DFT results

KRbSrZn2Se4 (space group Cm, #8) | AM05 | theoretical band gap: 1.63 eV
MgMo2O4 (space group Fd-3m, #227), under an applied pressure of 6 GPa | PBEsol+DMFT | largest lasting moment of a d shell in the paramagnet: 0.357 μB | largest instantaneous moment of a d shell: 1.747 μB | mass enhancement of the quasiparticles: 1.436
3R-NbSe2 (space group R3m), -1% biaxial strain in the (0001) plane | GFN1-xTB (tight binding) (remark: doubtful: it relaxed to a cell whose proportions differ from the given one's by over 8%; without LO-TO splitting) | highest zone-center phonon: 272 cm-1
TaOBr2I (space group C2/m, #12) | r2SCAN+D3(BJ) | volume: 28.1 Å³/atom
ZrCuAuZn (space group F-43m, #216) | WC | density of states within about 0.2 eV of the Fermi level: 0.374 states/eV per atom | mean Fermi velocity: 5.240 10⁵ m/s
Fe6BGe2 (space group P-62m, #189) | DFT (LDA) | magnetic moment: 1.36 μB/atom
TiW3 (space group P4/mmm, #123) | DFT-r2SCAN | resistivity times mean free path, ρλ (in the basal plane): 6.854 10⁻¹⁶ Ω m² | resistivity times mean free path, ρλ (along c): 7.902 10⁻¹⁶ Ω m²
Mn2FePb (space group P4/mmm, #123) | DFT-HSE06 | magnetic moment: 2.89 μB/atom
W2AuPd3 (space group Pmm2), +0.8% uniaxial strain along [001] | DFT-PBEsol | density of states within about 0.2 eV of the Fermi level: 0.519 states/eV per atom | energy relative to the unstrained cell: 1.023 meV/atom | uniaxial stress, positive in tension: 2.659 GPa
MgMnP (space group P4/nmm) | DFT (LDA) (remark: doubtful: it relaxed to a cell whose proportions differ from the given one's by over 8%) | density of states within about 0.2 eV of the Fermi level: 0.720 states/eV per atom | spin polarisation near the Fermi level: -13.28 % | largest spin moment on one atom: 0.344 μB
brookite TiO2 (space group Pbca), +2.25% shear strain between [100] and [001] | N12 | energy relative to the unstrained cell: 1.709 meV/atom | shear stress: 2.302 GPa
In4SiGe3O14 (space group P1, #1) | optB88-vdW (remark: doubtful: it includes the strain energy of another functional's geometry) | formation energy: -1.97 eV/atom
Se2S (space group C2, #5), under biaxial strain of +0.5% in the (010) plane | HSE06+D3 | longest distance from Se to its first shell of neighbours: 2.349 Å
YTlSe3 (space group R3m, #160) | rev-vdW-DF2 | formation energy: -1.03 eV/atom
Ti3Rh5 (space group P4/mmm, #123) | DFT-PBEsol | formation energy: -0.62 eV/atom
Ir2In3 (space group P-3m1, #164) | DFT-PBEsol | lowest optical phonon at the zone centre (negative if imaginary): 91.00 cm⁻¹
MoZn3 (space group Pmm2, #25), with the lattice vectors of MoPd3 | vdW-DF-cx | density of states within about 0.2 eV of the Fermi level: 0.391 states/eV per atom | mean Fermi velocity: 4.285 10⁵ m/s
BAl2N3 (space group Cc), +2% biaxial strain in the (100) plane | DFT-PBEsol (remark: without LO-TO splitting) | highest zone-center phonon: 837 cm-1
Mg4LaY (space group F-43m, #216), under biaxial strain of -4.5% in the (110) plane | vdW-DF-C09 (remark: without LO-TO splitting) | highest zone-center phonon: 376 cm-1
Fe2AlSi (space group P4/mmm), -1.2% biaxial strain in the (100) plane | DFT-HSE06 (remark: without LO-TO splitting) | highest zone-center phonon: 427 cm-1
PtCoO2 (space group R-3m) | HSE12s | density of states within about 0.2 eV of the Fermi level: 0.057 states/eV per atom
Ba2AuP (space group R3m, #160) | optB88-vdW | bulk modulus: 34 GPa
Ga2AlBN4 (space group P-42m, #111) | DFT-PBEsol | electron effective mass: 0.29 m_e
YMn2Zn (space group R3m, #160) | DFT-PBEsol (remark: doubtful) | largest spin moment on one atom: 0.488 μB
L12 VRh3 | DFT-r2SCAN | formation energy: -0.42 eV/atom
TiSi4TaC6 (space group P3m1), +2.4% biaxial strain in the (10-10) plane | r2SCAN+SOC (remark: doubtful: the average over energy may be far from the value at the Fermi level itself, and can even change the other way) | density of states within about 0.4 eV of the Fermi level: 0.175 states/eV per atom
BaSbAs (space group P3m1, #156) | SevenNet-l3i5 (machine-learned potential) (remark: doubtful; without LO-TO splitting) | highest zone-center phonon: 81 cm-1
ω-titanium | DFT (LDA) | lowest optical phonon at the zone centre (negative if imaginary): 134.4 cm⁻¹
CaMg5Sb4 (space group P-3m1, #164) | PET-OMAD-S (machine-learned potential) (remark: without LO-TO splitting) | highest zone-center phonon: 244 cm-1
GaAlNAs (space group R3m, #160), [0001]–[11-20] shear strain: +3.6% | DFT-PBEsol | resistivity at 300 K: 49.2 μΩ cm
CaCdSi (space group P4/nmm, #129) | DFT-r2SCAN (remark: doubtful) | resistivity from phonons at 300 K (in the basal plane): 64.60 μΩ cm | resistivity from phonons at 300 K (along c): 139.1 μΩ cm | electron-phonon coupling constant λ: 0.209 | electrons' mean free path at 300 K: 8.920 nm
Ga3PAsSb (space group Cm, #8) | DFT-PBEsol | bulk modulus: 67 GPa